{"compound": "the reaction Mo(CH2CHCH2)Cp(CO)2* → Mo(CH2CHCH2)(CO)2* + (Cp)* on Mo(321) precovered with 10.8 H per nm²", "system": "1.67 nm² cell", "method": "rev-vdW-DF2", "remark": "this method missed its lab check on clean surfaces' barriers; the barrier may be too high, as the path starts above the reactants' lowest state", "E_TS relative to the gas-phase reactant [eV]": -2.62}
{"compound": "reaction Ru(CH3)Cp(CO)2* → Ru(CH3)Cp(CO)* + CO* on Ru(0001) precovered with 1.9 (Cp) per nm²", "system": "lateral cell area: 1.59 nm²", "method": "RPBE//rev-vdW-DF2", "remark": "the top lies below the separated reactants or products", "E_TS relative to the gas-phase reactant [eV]": 0.11}